Calculated properties

compound; symmetry; functional; result
BiSbWO6; Cm; HSE; calculated band gap 2.4 eV
ScMoO2; R-3m; CHGNet 0.3.0 (machine-learned potential); bulk modulus 94 GPa